First-principles data

SrV3O7 (space group Pnma), (100) surface, ending in Sr over 2 O, O and 2 V, from the bulk band edges | r2SCAN+U | ionization energy: 3.1 eV
alpha-H2O4U, (111) surface, H-terminated, with O beneath, from the bulk band edges | r2SCAN+rVV10 | ionization energy: 7.0 eV
As2O9Zr2 (space group C2/m), (100) surface, ZrO3-terminated, with O beneath, from the bulk band edges | r²SCAN | ionization energy: 7.6 eV
As2BaIn2 (space group P2/m), (210) surface, In-terminated, with 2 In beneath, from the bulk band edges | HSE | ionization energy: 3.6 eV
BaAgAsS3 (space group C2/m), (110) surface, ending in BaAgS over S, from the bulk band edges | r2SCAN+rVV10 | ionization energy: 5.1 eV
MgS4Yb2 thiospinel, (110) surface, YbMgS2-terminated, with YbS2 beneath, from the bulk band edges | r²SCAN | ionization energy: 5.9 eV
AgPS (space group Pnma), (010) surface, AgPS-terminated, with AgPS beneath, from the bulk band edges | r²SCAN | ionization energy: 5.2 eV
NbO4V (space group I41md), (310) surface, terminated by 2 O, with NbV beneath, from the bulk band edges | r2SCAN+U | ionization energy: 6.0 eV